rev-vdW-DF2 run on transition state for diffusion of P into the Si-terminated C49-TiSi2(021) surface, axes a < c < b, 1.2 P atoms/nm², between its most stable site on the surface and that up to 2.37 Å deep (remark: the real surface would probably be partly covered by its own adatoms; the saddle leads to a state with a displaced host atom) finished: greatest distance moved by a host atom = 1.32 angstrom, host strain energy E_strain = 3.19 eV